Calculated properties

Formula  Space group  System  Theory  Remark  Result
HfO2  P42/nmc  La on Hf's site  DFT-r2SCAN  this charge state isn't settled  distance from the La atom to its nearest neighbour, O (charge +1) 2.32 Å; displacement of the La atom from the lattice site (charge +1) 0.07 Å; distance from the La atom to its nearest neighbour, O (charge -2) 2.36 Å; displacement of the La atom from the lattice site (charge -2) 0.07 Å
B-tantalum pentoxide  -  substitutional lanthanum impurity at the tantalum site (LaTa)  DD-RSH-CAM  -  distance from the La atom to its nearest neighbour, O (charge +4) 2.22 Å; displacement of the La atom from the lattice site (charge +4) 0.57 Å; distance from the La atom to its nearest neighbour, O (charge +3) 2.23 Å; displacement of the La atom from the lattice site (charge +3) 0.53 Å; distance from the La atom to its nearest neighbour, O (charge +2) 2.24 Å; displacement of the La atom from the lattice site (charge +2) 0.42 Å
YAG (YAG)  Ia-3d  substitutional lanthanum impurity at the yttrium site (LaY)  DD-RSH-CAM  this charge state isn't settled  distance from the La atom to its nearest neighbour, O (charge -1) 2.41 Å; displacement of the La atom from the lattice site (charge -1) 0.08 Å; distance from the La atom to its nearest neighbour, O (charge -2) 2.45 Å; displacement of the La atom from the lattice site (charge -2) 0.00 Å
PZT 50/50  R3m  substitutional lanthanum impurity at the titanium site (LaTi)  DFT-HSE06  this charge state isn't settled  distance from the La atom to its nearest neighbour, O (charge +3) 2.22 Å; displacement of the La atom from the lattice site (charge +3) 0.18 Å; distance from the La atom to its nearest neighbour, O (charge -1) 2.24 Å; displacement of the La atom from the lattice site (charge -1) 0.07 Å
cubic scandium oxide  Ia-3  substitutional lanthanum impurity at the scandium site (LaSc), Wyckoff 8a site, 6-fold coordinated by O, mean neighbour distance 2.12 Å  DFT-r2SCAN  -  distance from the La atom to its nearest neighbour, O (charge +1) 2.32 Å; displacement of the La atom from the lattice site (charge +1) 0.09 Å
polar orthorhombic zirconia  -  substitutional lanthanum impurity at the zirconium site (LaZr)  DFT-r2SCAN  -  distance from the La atom to its nearest neighbour, O (charge +1) 2.31 Å; displacement of the La atom from the lattice site (charge +1) 0.24 Å; distance from the La atom to its nearest neighbour, O (charge 0) 2.30 Å; displacement of the La atom from the lattice site (charge 0) 0.16 Å
MgAl2O4 spinel  Fd-3m  La on Mg's site  DFT-HSE06  this charge state isn't settled  distance from the La atom to its nearest neighbour, O (charge +1) 2.15 Å; displacement of the La atom from the lattice site (charge +1) 0.01 Å
HZO  P2<sub>1</sub>  substitutional lanthanum impurity at the hafnium site (LaHf), atomically ordered alloy  DFT-HSE06  -  distance from the La atom to its nearest neighbour, O (charge +1) 2.29 Å; displacement of the La atom from the lattice site (charge +1) 0.23 Å; distance from the La atom to its nearest neighbour, O (charge -1) 2.22 Å; displacement of the La atom from the lattice site (charge -1) 0.14 Å